| Formula | Space group | Case | Theory | Remark | Result |
|---|---|---|---|---|---|
| cubic platinum dialuminide | No. 225 | Al-on-Pt antisite | r²SCAN + dilute-defect thermodynamics | not checked against measurements | effective formation energy at 300 °C in the stoichiometric crystal 1.30 eV; effective formation energy at 300 °C with 0.2 at.% excess Al -0.19 eV; effective formation energy at 300 °C with 0.2 at.% excess Pt 2.05 eV |
| OsAl | Pm-3m | Al on Os's site | r²SCAN + dilute-defect thermodynamics | not checked against measurements; uses lower magnetic states in which it wasn't relaxed | effective formation energy at 300 °C in the stoichiometric crystal 1.00 eV; effective formation energy at 300 °C with 0.2 at.% excess Al 0.00 eV; effective formation energy at 300 °C with 0.2 at.% excess Os 2.01 eV |
| cubic purple plague | No. 225 | Au-on-Al antisite | PBEsol + dilute-defect thermodynamics | not checked against measurements | effective formation energy at 300 °C in the stoichiometric crystal 1.35 eV; effective formation energy at 300 °C with 0.2 at.% excess Al 2.67 eV; effective formation energy at 300 °C with 0.2 at.% excess Au 0.00 eV |
| cubic nickel disilicide | No. 225 | vacancy on the Si sublattice | PBEsol + dilute-defect thermodynamics | the same calculation in r2SCAN missed its lab check on diffusion in compounds; which defect holds an off-stoichiometry is unsure | effective formation energy at 300 °C in the stoichiometric crystal 0.75 eV; effective formation energy at 300 °C with 0.2 at.% excess Ni 0.45 eV; effective formation energy at 300 °C with 0.2 at.% excess Si 1.17 eV |
| CoSi2 | Fm-3m | interstitial Si, in an open site, not as a dumbbell, lowest such form found | RPBE + dilute-defect thermodynamics | not checked against measurements | effective formation energy at 300 °C in the stoichiometric crystal 2.31 eV; effective formation energy at 300 °C with 0.2 at.% excess Co 2.62 eV; effective formation energy at 300 °C with 0.2 at.% excess Si 2.13 eV |
| NbSi2 | P6222 | interstitial Nb, Nb-Si dumbbell on Si's site, oriented about ⟨2-12⟩ | r²SCAN + dilute-defect thermodynamics | not checked against measurements | effective formation energy at 300 °C in the stoichiometric crystal 5.87 eV; effective formation energy at 300 °C with 0.2 at.% excess Nb 3.50 eV; effective formation energy at 300 °C with 0.2 at.% excess Si 8.10 eV |
| cubic Al3Lu | No. 221 | Al interstitial, in an open site, not as a dumbbell, lowest such form found | r²SCAN + dilute-defect thermodynamics | not checked against measurements | effective formation energy at 300 °C in the stoichiometric crystal 2.02 eV; effective formation energy at 300 °C with 0.2 at.% excess Al 1.58 eV; effective formation energy at 300 °C with 0.2 at.% excess Lu 2.58 eV |
| W5Si3 | I4/mcm | Si vacancy, site of multiplicity 8 and symmetry m.2m | r²SCAN + dilute-defect thermodynamics | this method missed its lab check on diffusion in compounds | effective formation energy at 300 °C in the stoichiometric crystal 1.51 eV; effective formation energy at 300 °C with 0.2 at.% excess Si 2.34 eV; effective formation energy at 300 °C with 0.2 at.% excess W 1.20 eV |
| cubic cobalt monosilicide | No. 198 | Si-on-Co antisite | PBEsol + dilute-defect thermodynamics | not checked against measurements | effective formation energy at 300 °C in the stoichiometric crystal 4.01 eV; effective formation energy at 300 °C with 0.2 at.% excess Co 5.36 eV; effective formation energy at 300 °C with 0.2 at.% excess Si 1.31 eV |
| orthorhombic titanium monosilicide | No. 62 | Ti_Si antisite paired with an Si interstitial, lowest such form found | r²SCAN + dilute-defect thermodynamics | not checked against measurements; uses lower magnetic states in which it wasn't relaxed | effective formation energy at 300 °C in the stoichiometric crystal 6.00 eV; effective formation energy at 300 °C with 0.2 at.% excess Si 7.85 eV; effective formation energy at 300 °C with 0.2 at.% excess Ti 4.31 eV |
| Os2Al3 | I4/mmm | Os on Al's site, site of multiplicity 2 and symmetry 4/mmm | RPBE + dilute-defect thermodynamics | not checked against measurements; uses lower magnetic states in which it wasn't relaxed | effective formation energy at 300 °C in the stoichiometric crystal 1.28 eV; effective formation energy at 300 °C with 0.2 at.% excess Al 2.57 eV; effective formation energy at 300 °C with 0.2 at.% excess Os 0.00 eV |
| tetragonal lanthanum disilicide | No. 141 | Si interstitial, in an open site, not as a dumbbell, lowest such form found | RPBE + dilute-defect thermodynamics | not checked against measurements | effective formation energy at 300 °C in the stoichiometric crystal 2.28 eV; effective formation energy at 300 °C with 0.2 at.% excess La 3.00 eV; effective formation energy at 300 °C with 0.2 at.% excess Si 1.89 eV |
| Ru2Al3 | I4/mmm | Ru on Al's site, site of multiplicity 2 and symmetry 4/mmm | r²SCAN + dilute-defect thermodynamics | not checked against measurements; uses lower magnetic states in which it wasn't relaxed | effective formation energy at 300 °C in the stoichiometric crystal 1.84 eV; effective formation energy at 300 °C with 0.2 at.% excess Al 3.69 eV; effective formation energy at 300 °C with 0.2 at.% excess Ru -0.01 eV |
| orthorhombic palladium monosilicide | No. 62 | Si_Pd antisite paired with an Pd interstitial, lowest such form found | r²SCAN + dilute-defect thermodynamics | not checked against measurements | effective formation energy at 300 °C in the stoichiometric crystal 2.47 eV; effective formation energy at 300 °C with 0.2 at.% excess Pd 3.28 eV; effective formation energy at 300 °C with 0.2 at.% excess Si 1.74 eV |
| Cu2Al3 | P-3m1 | Al on Cu's site | PBEsol + dilute-defect thermodynamics | not checked against measurements | effective formation energy at 300 °C in the stoichiometric crystal 1.44 eV; effective formation energy at 300 °C with 0.2 at.% excess Al 1.38 eV; effective formation energy at 300 °C with 0.2 at.% excess Cu 1.49 eV |
| orthorhombic nickel monosilicide | No. 62 | Si interstitial, in an open site, not as a dumbbell, lowest such form found | r²SCAN + dilute-defect thermodynamics | not checked against measurements | effective formation energy at 300 °C in the stoichiometric crystal 3.62 eV; effective formation energy at 300 °C with 0.2 at.% excess Ni 4.50 eV; effective formation energy at 300 °C with 0.2 at.% excess Si 2.39 eV |
| tetragonal copper dialuminide | No. 140 | vacancy on the Cu sublattice | RPBE + dilute-defect thermodynamics | the same calculation in r2SCAN missed its lab check on diffusion in compounds | effective formation energy at 300 °C in the stoichiometric crystal 0.77 eV; effective formation energy at 300 °C with 0.2 at.% excess Al 0.39 eV; effective formation energy at 300 °C with 0.2 at.% excess Cu 1.16 eV |
| cubic rhodium silicide | No. 198 | Si-on-Rh antisite | PBEsol + dilute-defect thermodynamics | not checked against measurements | effective formation energy at 300 °C in the stoichiometric crystal 3.81 eV; effective formation energy at 300 °C with 0.2 at.% excess Rh 5.79 eV; effective formation energy at 300 °C with 0.2 at.% excess Si 1.18 eV |
| tetragonal zirconium trialuminide | No. 139 | vacancy on the Zr sublattice, D023 structure | r²SCAN + dilute-defect thermodynamics | this method missed its lab check on diffusion in compounds | effective formation energy at 300 °C in the stoichiometric crystal 1.62 eV; effective formation energy at 300 °C with 0.2 at.% excess Al 0.04 eV; effective formation energy at 300 °C with 0.2 at.% excess Zr 2.85 eV |
| Al4Ca | I4/mmm | Al vacancy, site of multiplicity 4 and symmetry 4mm | r²SCAN + dilute-defect thermodynamics | this method missed its lab check on diffusion in compounds | effective formation energy at 300 °C in the stoichiometric crystal 0.67 eV; effective formation energy at 300 °C with 0.2 at.% excess Al 0.86 eV; effective formation energy at 300 °C with 0.2 at.% excess Ca 0.10 eV |
| orthorhombic Rh2Si | No. 62 | vacancy on the Rh sublattice, site of multiplicity 4 and symmetry .m., lowest such form found | PBEsol + dilute-defect thermodynamics | the same calculation in r2SCAN missed its lab check on diffusion in compounds | effective formation energy at 300 °C in the stoichiometric crystal 1.57 eV; effective formation energy at 300 °C with 0.2 at.% excess Rh 2.09 eV; effective formation energy at 300 °C with 0.2 at.% excess Si 0.70 eV |
| orthorhombic Al3Ni | No. 62 | Ni-on-Al antisite, site of multiplicity 4 and symmetry .m. | r²SCAN + dilute-defect thermodynamics | not checked against measurements | effective formation energy at 300 °C in the stoichiometric crystal 1.50 eV; effective formation energy at 300 °C with 0.2 at.% excess Al 3.00 eV; effective formation energy at 300 °C with 0.2 at.% excess Ni 0.39 eV |
| ZrSi | Cmcm | Zr on Si's site paired with interstitial Si, lowest such form found | r²SCAN + dilute-defect thermodynamics | not checked against measurements | effective formation energy at 300 °C in the stoichiometric crystal 8.18 eV; effective formation energy at 300 °C with 0.2 at.% excess Si 9.83 eV; effective formation energy at 300 °C with 0.2 at.% excess Zr 5.91 eV |
| cubic rhodium aluminide | No. 221 | Rh interstitial, Rh-Rh dumbbell on Rh's site, oriented about ⟨101⟩ | RPBE + dilute-defect thermodynamics | not checked against measurements | effective formation energy at 300 °C in the stoichiometric crystal 6.63 eV; effective formation energy at 300 °C with 0.2 at.% excess Al 7.39 eV; effective formation energy at 300 °C with 0.2 at.% excess Rh 5.87 eV |
| cubic PdAl | No. 198 | Pd-on-Al antisite | RPBE + dilute-defect thermodynamics | not checked against measurements | effective formation energy at 300 °C in the stoichiometric crystal 1.44 eV; effective formation energy at 300 °C with 0.2 at.% excess Al 2.87 eV; effective formation energy at 300 °C with 0.2 at.% excess Pd 0.00 eV |
| monoclinic Al8Mo3 | No. 12 | Mo_Al antisite paired with an Al interstitial, lowest such form found, cell with β = 101° | r²SCAN + dilute-defect thermodynamics | not checked against measurements; uses lower magnetic states in which it wasn't relaxed | effective formation energy at 300 °C in the stoichiometric crystal 5.67 eV; effective formation energy at 300 °C with 0.2 at.% excess Al 7.22 eV; effective formation energy at 300 °C with 0.2 at.% excess Mo 4.29 eV |
| Al2Lu | Fd-3m | Lu on Al's site paired with interstitial Al, lowest such form found | r²SCAN + dilute-defect thermodynamics | not checked against measurements | effective formation energy at 300 °C in the stoichiometric crystal 4.99 eV; effective formation energy at 300 °C with 0.2 at.% excess Al 6.13 eV; effective formation energy at 300 °C with 0.2 at.% excess Lu 3.85 eV |
| monoclinic CuAl | No. 12 | vacancy on the Al sublattice, site of multiplicity 2 and symmetry 2/m, cell with β = 125° | PBEsol + dilute-defect thermodynamics | the same calculation in r2SCAN missed its lab check on diffusion in compounds | effective formation energy at 300 °C in the stoichiometric crystal 1.02 eV; effective formation energy at 300 °C with 0.2 at.% excess Al 1.31 eV; effective formation energy at 300 °C with 0.2 at.% excess Cu 0.82 eV |
| tetragonal titanium trialuminide | No. 139 | Ti-on-Al antisite, site of multiplicity 2 and symmetry 4/mmm, D022 structure | RPBE + dilute-defect thermodynamics | not checked against measurements | effective formation energy at 300 °C in the stoichiometric crystal 1.23 eV; effective formation energy at 300 °C with 0.2 at.% excess Al 2.45 eV; effective formation energy at 300 °C with 0.2 at.% excess Ti 0.00 eV |
| cubic Al2La | No. 227 | La-on-Al antisite | RPBE + dilute-defect thermodynamics | not checked against measurements | effective formation energy at 300 °C in the stoichiometric crystal 1.75 eV; effective formation energy at 300 °C with 0.2 at.% excess Al 3.31 eV; effective formation energy at 300 °C with 0.2 at.% excess La 0.00 eV |
| Al3Ta | I4/mmm | interstitial Al, Al-Al dumbbell on Al's site, oriented about ⟨001⟩, D022 structure | PBEsol + dilute-defect thermodynamics | not checked against measurements | effective formation energy at 300 °C in the stoichiometric crystal 4.09 eV; effective formation energy at 300 °C with 0.2 at.% excess Al 3.66 eV; effective formation energy at 300 °C with 0.2 at.% excess Ta 4.41 eV |
| orthorhombic zirconium disilicide | No. 63 | Zr-on-Si antisite, site of multiplicity 4 and symmetry m2m, lowest such form found | r²SCAN + dilute-defect thermodynamics | not checked against measurements | effective formation energy at 300 °C in the stoichiometric crystal 4.10 eV; effective formation energy at 300 °C with 0.2 at.% excess Si 5.75 eV; effective formation energy at 300 °C with 0.2 at.% excess Zr 0.80 eV |